Computed values

When Gd(Hf) in monoclinic hafnium(IV) oxide is calculated with HSE06 (remark: the host's gap may be too narrow; not checked against measurements; 4f levels left out), the charge-state transition level (+1/-1) referenced to the VBM is 0.79 eV and the charge-state transition level (+1/-1) under the CBM is 4.89 eV.